Computed values

According to r2SCAN, Tl2NpO2F4 (space group C2/m) has a conduction-band effective mass of 28.00 mₑ.
According to r2SCAN, tetragonal calcium gold fluoride CaAuF4 (space group I4/mcm) has a conduction-band effective mass of 36.00 mₑ.
According to r2SCAN+rVV10, monoclinic C6H10Cl6N4Sn (space group P21/c) has a conduction-band effective mass of 1.40 mₑ.
According to r2SCAN, orthorhombic cadmium zinc sulfide Cd2ZnS3 (space group Imm2) has a conduction-band effective mass of 0.18 mₑ.
At the r2SCAN level, monoclinic strontium tin oxide SrSnO3 (space group C2/m) shows a conduction-band effective mass of 0.36 mₑ.
At the r2SCAN level, hexagonal Ba5P3O12Cl (space group P63/m) shows a conduction-band effective mass of 0.90 mₑ.
According to r2SCAN, monoclinic Ti2O(AsO4)2·H2O (space group C2) has a conduction-band effective mass of 8.30 mₑ.
At the r2SCAN+rVV10 level, TbFe(CN)6·4H2O (space group Cmcm) shows a conduction-band effective mass of 5.30 mₑ.
At the r2SCAN level, monoclinic FrYC2O6 (space group C2/c) shows a conduction-band effective mass of 1.10 mₑ.
At the r2SCAN level, tetragonal niobium vanadium oxide NbVO5 (space group P4/nmm) shows a conduction-band effective mass of 1.00 mₑ.
According to r2SCAN, orthorhombic Ca2PN3 (space group Cmce) has a conduction-band effective mass of 0.62 mₑ.
At the r2SCAN+rVV10 level, tetragonal Na2NiN6H14 (space group I4/m) shows a conduction-band effective mass of 0.55 mₑ.
At the r2SCAN level, trigonal actinium gallium aluminum hydride AcGaAlH (space group P3m1) shows a conduction-band effective mass of 0.34 mₑ.
At the r2SCAN+rVV10 level, Cu2ZrS3 (space group P21/m) shows a conduction-band effective mass of 0.88 mₑ.
According to r2SCAN, Li6O(PO4)Cl (space group F-43m) has a conduction-band effective mass of 0.59 mₑ.
At the r2SCAN+U level, tetragonal francium potassium manganese fluoride Fr2KMn2F7 (space group I4/mmm) shows a conduction-band effective mass of 0.44 mₑ.